r²SCAN+rVV10 gives an orthorhombic (Pca2_1) Hf0.5Zr0.5O2(001) ferroelectric capacitor with N-terminated HfN(111) electrodes at zero bias (8 cation planes thick, ordered alloy, rock-salt HfN strained to fit the film, abrupt single-domain model, polarization counted from cubic fluorite, at the interface that the polarization points away from) (remark: not checked against measurements; the electrode is strained by up to 5.3%; an electrode reconstructed) a N_contacts/A for O(film)–Hf(electrode) of 7.6 per nm², a closest O(film)···Hf(electrode) contact of 2.17 angstrom, an average O–Hf contact length (O in the film, Hf in the electrode) of 2.20 angstrom, an area density of Hf···Hf contacts spanning the film–electrode interface of 5.0 per nm², a length of the closest film–electrode Hf···Hf contact of 3.24 angstrom and an avg. film-to-electrode Hf–Hf contact length of 3.68 angstrom.